Calculated properties

Cu substitution for Si at the (114)[1-10] symmetric tilt GB in C11b-type WSi$_2$, solute concentration at the boundary of 1 atom/0.82 nm² / RPBE (remark: not checked against measurements) / segregation energy from a substitutional site in bulk WSi2 (negative if bound) (most stable site) -1.02 eV